Computed values

| crystal | symmetry | functional | E_f [eV per atom] |
|---|---|---|---|
| ordered Na1.5Li1.5Sb | P3m1 | DFT-PBE | -0.48 |
| TiVO4 | I41md | DFT-PBEsol | -2.79 |